Calculated properties

* trigonal Ac1 Np1 O6 Sc1 in P3̄1c: HSE06 calculated Eg (direct) 3.90 eV
* orthorhombic C₂H₆N₄O₄PRb in Fdd2: HSE06 calculated Eg (direct) 7.03 eV, calculated energy gap including spin-orbit interaction 7.03 eV
* orthorhombic C₂H₂O₄Pb (lead diformate) in P2₁2₁2₁: HSE06 calculated Eg (direct) 5.23 eV, calculated energy gap including spin-orbit interaction 4.71 eV, calculated lowest direct bandgap including spin-orbit interaction 4.73 eV
* monoclinic C₄H₉FeN₂O₂S in C2/m: r²SCAN+rVV10 calculated Eg (direct) 2.00 eV
* monoclinic F8 Sr2 U1 in C2/m: HSE06 calculated Eg (direct) 3.74 eV
* CsLiLa2S4 in Cmcm: r²SCAN+rVV10 calculated Eg (direct) 2.35 eV
* monoclinic S6 Tl3 U2 V1 in C2/m: HSE06 calculated Eg (direct) 0.47 eV
* tetragonal Cu2 F11 Sr1 in I4/mcm: HSE06 calculated Eg (direct) 2.44 eV